Simulation summary

Crystal; System; Method; Remark; Stable defect charge state q from VBM to CBM of Ge [e]
near-interface O vacancy in Al2O3/Ge(001); interface 1: Al2O3/top Ge(001) face, depth into amorphous Al2O3: 0.4 Å, site coordination: 1 Al + 2 Ge; HISS; "one site in one model; shallow levels aren't counted"; 0.00